Formula; Space group; Functional; Result
BaCaGa3; Cmcm; r2SCAN; "lightness (L*) 72; a* value 5; yellowness (b*) 5; metric chroma C*_ab 7"
Rh₂Pt₆In; P4₂/mnm, no. 136; r2SCAN; net magnetization 0.00 μB/atom
Ba₂PdPt₃Bi₄; P4̄m2, no. 115; r2SCAN+rVV10; "avg. Bader charge (Ba) 1.31 e; avg. Bader charge (Pd) -0.52 e; avg. Bader charge (Pt) -1.02 e; avg. Bader charge (Bi) 0.24 e"
La₃Pd₂Ag₉; Immm, no. 71; r2SCAN; "n(Ag 4d) per atom summed over filled states 9.8; occupied Ag 4d band centre relative to E_F -5.00 eV"
NpHfS₄; C2/m, no. 12; r2SCAN+rVV10; "hole effective mass at 10° from the c axis 2.4 m₀; effective mass of holes in the b direction 6.0 m₀; hole eff. mass (10° from bc-plane normal) 12 m₀"
double perovskite Ca₂AlNbO₆; -; r2SCAN; "first-order pressure coefficient of the electronic gap 15.3 meV/GPa; computed bandgap volume deformation potential α_V -2.89 eV; computed logarithmic volume derivative of the minimum direct bandgap -2.87 eV; B 189 GPa"
CaAl₁₂O₁₉; P6₃mc, no. 186; r2SCAN; "V_zz(Ca) -0.83 ×10²¹ V/m²; asymmetry parameter of the electric field gradient at Ca 0.00; magnitude of e²qQ/h at the Ca site 0.822 MHz; highest nuclear quadrupole resonance frequency of calcium 0.176 MHz"
K₂PdPo₂; Immm, no. 71; r2SCAN+rVV10; "effective mass of holes in the b direction 0.15 m₀; hole eff. mass (a direction) 1.2 m₀; m_h* along c 14 m₀"
Rb₃HoSc₂Te₆; C2/m, no. 12; r2SCAN+rVV10; ΔE_f -1.53 eV atom⁻¹
BaSr₂Ge₄; Immm, no. 71; r2SCAN; "elastic modulus c11 85.1 GPa; elastic modulus c12 27.5 GPa; elastic modulus c13 17.4 GPa; elastic modulus c22 89.3 GPa; elastic modulus c23 23.5 GPa; elastic modulus c33 76.7 GPa"
C5H9CdClN2S3; P-1; r2SCAN+rVV10; "B/G ratio 2.37; longitudinal sound velocity v_L 3.29 km/s; transverse elastic wave velocity v_t 1.71 km/s; average elastic wave velocity v_m 1.91 km/s; T_Debye 241 K; κ_min 0.67 W/(m K)"
Co₃Sn₂Se₂; R3̄m, no. 166; r2SCAN; "wavelength at the reflectance minimum 430 nm; reflectance at the dip 44 %"
Rb₃TaPoSe₃; R3m, no. 160; r2SCAN shifted to the HSE06 gap + spin-orbit coupling; "long-wavelength index of refraction 2.18; electronic dielectric constant 4.76; RI at 589 nm 2.43; zero-frequency electronic birefringence Δn(0) 0.061; Δn(589 nm) 0.157; optical absorption edge at 1 μm⁻¹ (direct transitions only) 2.35 eV"
CuV(PO₄)₂; P2₁/m, no. 11; r2SCAN shifted to the HSE06 gap; "refractive index along the a axis at 589 nm 1.95; index of refraction for c-polarized light (589 nm) 2.01; n_b(589 nm) 2.14"
Ti₂FeRh; P4/mmm, no. 123; r2SCAN; "wavelength at the reflectance minimum 490 nm; reflectance at the dip 47 %"
K₅CoPoO₂; P4/mmm, no. 123; r2SCAN+rVV10; ΔE_f -1.21 eV atom⁻¹